formula & case & functional & remark & result \\
\hline
extra C atom at an interstitial site in a stack of monoclinic HfO$_{2}$(010) between TiN(001) electrodes & interface #1, 2.1 Å from the electrode's outermost atomic layer, 9.4×10¹³/cm² & DFT (PBEsol) & one site in one model; the defect moves or rebonds away from this site; includes another atom's leaving its site & number of Bader electrons that the electrode gains from the defect -1.45; Bader charge of the C atom -1.67 e \\
interstitial F in a stack of orthorhombic Hf0.5Zr0.5O2 between TiN(111) electrodes with 5.6 more O per nm² & 2.4 Å from the electrode's outer plane at interface 1, 6.3×10¹³ per cm² & DFT (PBEsol) & one site in one model & number of Bader electrons that the electrode gains from the defect -0.33; Bader charge of the F atom -0.78 e \\